| crystal | symmetry | theory | remark | calculated energy gap including spin-orbit interaction [eV] | lab value |
|---|---|---|---|---|---|
| intermetallic Hf<sub>4</sub>MnFe<sub>3</sub> | P4/mmm | r2SCAN | - | 0.00 | - |
| intermetallic MgCoNiSn | F-43m | r2SCAN | - | 0.00 | - |
| Ti4W2C3P3 | C2/c | r2SCAN | - | 0.00 | - |
| P2Te | C2/m | HSE06 | - | 0.00 | - |
| indium aluminum telluride (In<sub>3</sub>AlTe<sub>4</sub>) | Pmn2<sub>1</sub> | r2SCAN+rVV10 | - | 0.00 | - |
| intermetallic LiRhPtGa | F-43m | r2SCAN | - | 0.00 | - |
| intermetallic MgAu<sub>5</sub>Al | P4/mmm | r2SCAN | - | 0.00 | - |
| Zr<sub>2</sub>GeSb | R-3m | r2SCAN | - | 0.00 | - |
| lanthanum bismuth sulfide (La<sub>5</sub>BiS<sub>4</sub>) | I4/mmm | HSE06 | - | 0.00 | - |
| Na<sub>2</sub>Sc<sub>2</sub>Sb<sub>2</sub>O | I4/mmm | r2SCAN | - | 0.00 | - |
| PdSbTe | P2<sub>1</sub>/c | HSE06 | - | 0.00 | PdSbTe (cobaltite type): band gap 0 eV (a metal, no gap) |
| intermetallic ZrAgSn<sub>2</sub> | P4/nmm | r2SCAN | - | 0.00 | - |
| sodium promethium terbium telluride (Na<sub>4</sub>PmTb<sub>3</sub>Te<sub>8</sub>) | R-3m | HSE06 | 4f levels left out | 1.43 | - |
| Na3LiTl4Br8 | R-3m | r2SCAN+rVV10 | - | 2.53 | - |
| intermetallic YNiPt<sub>2</sub> | P4/mmm | r2SCAN | - | 0.00 | - |
| Ca2MgAu4Sn3 | P-4m2 | r2SCAN | - | 0.00 | - |
| intermetallic SrLaAuSn | F-43m | HSE06 | - | 0.00 | - |
| intermetallic Ta<sub>3</sub>NbFe<sub>2</sub> | P4/mmm | r2SCAN | - | 0.00 | - |
| cesium lithium mercury fluoride (Cs<sub>3</sub>LiHg<sub>2</sub>F<sub>9</sub>) | P-3m1 | r2SCAN | - | 0.00 | - |
| intermetallic Y<sub>2</sub>Au<sub>5</sub>Zn<sub>5</sub> | Pmmm | r2SCAN | - | 0.00 | - |
| La2SbSe | R-3m | r2SCAN+rVV10 | - | 0.00 | - |
| barium magnesium platinum antimonide (Ba<sub>2</sub>MgPt<sub>3</sub>Sb<sub>4</sub>) | P-4m2 | HSE06 | - | 0.00 | - |
| intermetallic MgAu<sub>2</sub>In<sub>2</sub> | Pmmn | r2SCAN | - | 0.00 | - |
| nickel tin antimonide (Ni<sub>4</sub>Sn<sub>3</sub>Sb<sub>9</sub>) | Cm | r2SCAN | - | 0.00 | - |